Simulation summary

Within a collision-limit estimate on ωB97M(2)//PBE0-D3(BJ), the gas-phase reaction TeMe(OSiMe3) → TeMe + OSiMe3 (remark: not checked against measurements; spin-orbit coupling is treated only roughly) is found to have a log10 of an upper bound on the high-pressure rate constant in s⁻¹ at 200 °C of -12.2, a log10 of an upper bound on the high-pressure rate constant in s⁻¹ at 300 °C of -6.8 and a log10 of an upper bound on the high-pressure rate constant in s⁻¹ at 400 °C of -3.0.

Within a collision-limit estimate on ωB97M(2)//PBE0-D3(BJ), the gas-phase reaction Zn(CF3)2 → Zn(CF3) + CF3 (remark: not checked against measurements) is found to have a log10 of an upper bound on the high-pressure rate constant in s⁻¹ at 200 °C of -14.0, a log10 of an upper bound on the high-pressure rate constant in s⁻¹ at 300 °C of -8.2 and a log10 of an upper bound on the high-pressure rate constant in s⁻¹ at 400 °C of -4.1.

Within a collision-limit estimate on ωB97M-V//PBE0-D3(BJ), the gas-phase reaction TiCp2(OMe)2 → TiCp2(OMe) + OMe (remark: not checked against measurements; unsure, as CCSD(T) disagrees) is found to have a log10 of an upper bound on the high-pressure rate constant in s⁻¹ at 200 °C of -8.7, a log10 of an upper bound on the high-pressure rate constant in s⁻¹ at 300 °C of -3.8 and a log10 of an upper bound on the high-pressure rate constant in s⁻¹ at 400 °C of -0.3.

the gas-phase reaction Hf(MeCp)(OMe)3 → Hf(MeCp)(OMe)2 + OMe was studied in a collision-limit estimate on ωB97M(2)//PBE0-D3(BJ) (remark: not checked against measurements), where its log10 of an upper bound on the high-pressure rate constant in s⁻¹ at 200 °C equals -32.1, its log10 of an upper bound on the high-pressure rate constant in s⁻¹ at 300 °C equals -23.1 and its log10 of an upper bound on the high-pressure rate constant in s⁻¹ at 400 °C equals -16.8.

Within a collision-limit estimate on ωB97M(2)//PBE0-D3(BJ), the gas-phase reaction In(guan)3 → In(guan)2 + guan (guan: N,N'-diisopropyl-2-dimethylamidoguanidinato) (remark: not checked against measurements) is found to have a log10 of an upper bound on the high-pressure rate constant in s⁻¹ at 200 °C of -14.4, a log10 of an upper bound on the high-pressure rate constant in s⁻¹ at 300 °C of -7.9 and a log10 of an upper bound on the high-pressure rate constant in s⁻¹ at 400 °C of -3.3.

Within a collision-limit estimate on ωB97M-V//PBE0-D3(BJ), the gas-phase reaction Si(NMe2)3(NiPr2) → Si(NMe2)3 + NiPr2 (remark: not checked against measurements) is found to have a log10 of an upper bound on the high-pressure rate constant in s⁻¹ at 200 °C of -22.2, a log10 of an upper bound on the high-pressure rate constant in s⁻¹ at 300 °C of -14.6 and a log10 of an upper bound on the high-pressure rate constant in s⁻¹ at 400 °C of -9.2.

Within a collision-limit estimate on ωB97M-V//PBE0-D3(BJ), the gas-phase reaction ReBr2 → ReBr + Br (remark: not checked against measurements; a ground state's spin is unsure) is found to have a log10 of an upper bound on the high-pressure rate constant in s⁻¹ at 200 °C of -25.3, a log10 of an upper bound on the high-pressure rate constant in s⁻¹ at 300 °C of -18.0 and a log10 of an upper bound on the high-pressure rate constant in s⁻¹ at 400 °C of -12.8.

the gas-phase reaction MoF2 → MoF + F was studied in a collision-limit estimate on ωB97M-V//PBE0-D3(BJ) (remark: not checked against measurements), where its log10 of an upper bound on the high-pressure rate constant in s⁻¹ at 200 °C equals -40.3, its log10 of an upper bound on the high-pressure rate constant in s⁻¹ at 300 °C equals -30.5 and its log10 of an upper bound on the high-pressure rate constant in s⁻¹ at 400 °C equals -23.6.

the gas-phase reaction SnCl2(NH2Me) → SnCl2 + MeNH2 was studied in a collision-limit estimate on CCSD(T)//PBE0-D3(BJ) (remark: not checked against measurements), where its log10 of an upper bound on the high-pressure rate constant in s⁻¹ at 200 °C equals 6.4, its log10 of an upper bound on the high-pressure rate constant in s⁻¹ at 300 °C equals 8.4 and its log10 of an upper bound on the high-pressure rate constant in s⁻¹ at 400 °C equals 9.8.

Within a collision-limit estimate on r²SCAN-D4//PBE0-D3(BJ), the gas-phase reaction BH2F → BHF + H (remark: not checked against measurements) is found to have a log10 of an upper bound on the high-pressure rate constant in s⁻¹ at 200 °C of -29.0, a log10 of an upper bound on the high-pressure rate constant in s⁻¹ at 300 °C of -21.0 and a log10 of an upper bound on the high-pressure rate constant in s⁻¹ at 400 °C of -15.3.

Within a collision-limit estimate on ωB97M(2)//PBE0-D3(BJ), the gas-phase reaction SeH → Se + H (remark: not checked against measurements) is found to have a log10 of an upper bound on the high-pressure rate constant in s⁻¹ at 200 °C of -19.5, a log10 of an upper bound on the high-pressure rate constant in s⁻¹ at 300 °C of -13.4 and a log10 of an upper bound on the high-pressure rate constant in s⁻¹ at 400 °C of -9.2.

the gas-phase reaction [GaCl2(NH2)]2 → 2 GaCl2(NH2) was studied in a collision-limit estimate on CCSD(T)//PBE0-D3(BJ) (remark: not checked against measurements), where its log10 of an upper bound on the high-pressure rate constant in s⁻¹ at 200 °C equals -4.8, its log10 of an upper bound on the high-pressure rate constant in s⁻¹ at 300 °C equals -0.2 and its log10 of an upper bound on the high-pressure rate constant in s⁻¹ at 400 °C equals 3.0.